Computed values

1. ZnO, Ag-F pair (Ag$_{Zn}$–F$_{O}$), charge +1, spin 1/2, about Cs symmetry, nucleus: Zn with 4 O at 1.96 to 1.98 Å, 3.53 Å from the atom with the most spin: HSE06 (remark: the isotropic part lacks core polarization) isotropic ⁶⁷Zn hyperfine coupling a -4.81 MHz, axial ⁶⁷Zn hyperfine coupling b (A∥ = a + 2b) 0.90 MHz